{"formula": "tetragonal Na2LiPSe4", "sg": "I-4, no. 82", "xc": "DFT-HSE06", "formation energy [eV per atom]": -0.9}
{"formula": "In8GaSn6", "sg": "R-3", "xc": "DFT (LDA)", "remark": "doubtful: it includes the strain energy of another functional's geometry", "formation energy [eV per atom]": 0.1}
{"formula": "tetragonal Mn3Pt12Ga", "sg": "P4/mmm, no. 123", "xc": "DFT-HSE06", "remark": "doubtful", "formation energy [eV per atom]": -0.6}
{"formula": "Y9ZnGa2", "sg": "Cmmm", "xc": "AM05", "remark": "doubtful: it includes the strain energy of another functional's geometry", "formation energy [eV per atom]": -0.2}
{"formula": "monoclinic V2OH4", "sg": "C2/m, no. 12", "xc": "DFT-r2SCAN", "formation energy [eV per atom]": -0.6}
{"formula": "trigonal RbLiPdF6", "sg": "P312, no. 149", "xc": "WC", "formation energy [eV per atom]": -2.2}
{"formula": "triclinic LiCdInTeSe2", "sg": "P1, no. 1", "xc": "DFT-r2SCAN", "formation energy [eV per atom]": -0.9}
{"formula": "Hf5Mn4Fe", "sg": "P4/mmm", "xc": "DFT-PBEsol", "formation energy [eV per atom]": -0.2}
{"formula": "orthorhombic V3Rh5", "sg": "Amm2, no. 38", "xc": "DFT-PBEsol", "formation energy [eV per atom]": -0.4}
{"formula": "tetragonal BaZnAlSi2", "sg": "I-4m2, no. 119", "xc": "MS0", "remark": "doubtful: it includes the strain energy of another functional's geometry", "formation energy [eV per atom]": -0.2}
{"formula": "monoclinic Sn2GeTe2Se2", "sg": "C2/m, no. 12", "xc": "DFT (LDA)", "formation energy [eV per atom]": -0.2}
{"formula": "tetragonal Zr2Si", "sg": "I4/mmm, no. 139", "xc": "DFT-r2SCAN", "formation energy [eV per atom]": -0.7, "measured": "Zr2Si (I4/mcm): formation enthalpy -210 kJ/mol (298 K)"}
{"formula": "Mg3Pt7", "sg": "C2/m", "xc": "DFT-PBEsol", "formation energy [eV per atom]": -0.6}
{"formula": "rhombohedral SrNi3", "sg": "R-3m, no. 166", "xc": "DFT-r2SCAN", "formation energy [eV per atom]": 0.0}
{"formula": "CuHg2AlTe4", "sg": "Pmn21", "xc": "LAK", "remark": "doubtful: it includes the strain energy of another functional's geometry", "formation energy [eV per atom]": -0.2}
{"formula": "tetragonal RhNiP", "sg": "P4/nmm, no. 129", "xc": "MACE-MPA-0 (machine-learned potential)", "formation energy [eV per atom]": -0.7}
{"formula": "Ba3Pd2PtMn3Ga3", "sg": "Cm", "xc": "SevenNet-l3i5 (machine-learned potential)", "formation energy [eV per atom]": -0.4}
{"formula": "monoclinic SbAlTe3", "sg": "P2_1/m, no. 11", "xc": "DFT-PBEsol", "formation energy [eV per atom]": -0.1}
{"formula": "monoclinic YWN3", "sg": "C2/c, no. 15", "xc": "DFT-PBEsol", "formation energy [eV per atom]": -1.1}
{"formula": "monoclinic ordered Hf0.5Ti0.5Nb2Ga3", "sg": "C2/m, no. 12", "xc": "MACE-MPA-0 (machine-learned potential)", "formation energy [eV per atom]": -0.3}
{"formula": "InGa4AlSb6", "sg": "Cm", "xc": "BLYP", "remark": "doubtful: it includes the strain energy of another functional's geometry", "formation energy [eV per atom]": -0.2}
{"formula": "HBiSe2O6", "sg": "Cmc21", "xc": "HSE06+D3(BJ)", "remark": "doubtful: it includes the strain energy of another functional's geometry", "formation energy [eV per atom]": -0.9}
{"formula": "triclinic C7NH3S", "sg": "P1, no. 1", "xc": "r2SCAN+rVV10", "remark": "doubtful: it includes the strain energy of another functional's geometry", "formation energy [eV per atom]": 0.0}
{"formula": "HfP2O6F2", "sg": "P-3m1", "case": "sheet, 1 layer", "xc": "DFT (LDA)", "remark": "doubtful: it includes the strain energy of another functional's geometry", "formation energy [eV per atom]": -3.1}